DFT results

Q: What does rVV10 give for neutral v_Mo (site 2 of 2) in Mo2 S8 Ta1 V1 [No. 25] (24-atom supercell, referenced to the pure elements) (remark: doubtful: the cell, or its vacuum, may be too small for this result)?
A: The formation energy is 4.42 eV.

Task: estimate the PBEsol result for a neutral As-on-Ga antisite (site 2 of 6) in Ga3AlAs4 [P3m1] (48-atom cell, from the pure elements).
Answer: formation energy 1.98 eV